Computed values

Li2PtP2 (space group P4/mbm) was studied in r2SCAN, where its lithium electric field gradient (Vzz) equals -0.01 ×10²¹ V/m², its phosphorus electric field gradient (Vzz) equals -7.73 ×10²¹ V/m² and its η of the EFG at P equals 0.96.
antipovite (Cu5O10P2) was studied in r2SCAN, where its elastic tensor component C24 equals -40.9 GPa, its elastic tensor component C25 equals -13.0 GPa, its elastic tensor component C26 equals -59.7 GPa, its elastic tensor component C34 equals -25.3 GPa, its elastic tensor component C35 equals -42.0 GPa and its elastic tensor component C36 equals -5.4 GPa.
FeAlIrO6 (space group P-31c) was studied in r2SCAN+U, where its DOS at EF equals 0.075 per eV per atom.
GaGeRh2Y (space group I4mm, tetragonal) was studied in r2SCAN, where its orbital-resolved DOS at EF for Y 4d (eV⁻¹ per Y atom) equals 0.63, its orbital-resolved DOS at EF for Rh 4d (eV⁻¹ per Rh atom) equals 0.28, its orbital-resolved DOS at EF for Ga 4s (eV⁻¹ per Ga atom) equals 0.033, its orbital-resolved DOS at EF for Ga 4p (eV⁻¹ per Ga atom) equals 0.18, its orbital-resolved DOS at EF for Ge 4s (eV⁻¹ per Ge atom) equals 0.025 and its orbital-resolved DOS at EF for Ge 4p (eV⁻¹ per Ge atom) equals 0.20.